Calculated properties

rev-vdW-DF2 gives the elementary step cyclo[CH(O)CH2CH2CHCHCH2CH2CH]* + O* -> cyclo[CCH2CH2CH(O)CHCH2CH2CH]* + OH* on the Ru(0001) surface a stretched C-H bond length in the TS geometry (bond breaking) of 1.51 Å, a dTS(H-O), forming bond of 1.30 Å, a rigid-slab imaginary frequency at the first-order saddle point, given as a positive number of 1508 1/cm, a net QTAIM charge on the adsorbate in the transition state of -1.62 e and a zero-point vibrational energy correction to the forward reaction barrier of -0.13 eV.